First-principles data

compound	system	method	normal stress at 0% elongation [GPa]	normal stress at 3% elongation [GPa]	normal stress at 6% elongation [GPa]	normal stress at 9% elongation [GPa]
Σ3 (11-1)/(-1-15)[1-10] asymmetric tilt grain boundary in fcc Cu	extension normal to the interface at 0 K, in-plane cell vectors frozen, 39-site bicrystal, minimum width 2.5 Å, interfaces 14 Å apart, 450 eV kinetic energy cutoff, strain relative to the solute-free bicrystal length, tensile stress positive	GGA-PBEsol	-0.2	6.1	11.0	14.9